{"formula": "Ag2HgSiS4", "sg": "Pmn21", "case": "-4.5% biaxial strain in the (001) plane", "xc": "MGGAC", "calculated band gap [eV]": 1.4}
{"formula": "AgBrSrTe", "sg": "P4/nmm, #129", "xc": "hybrid DFT (HSE06)", "volume [Å³/atom]": 29}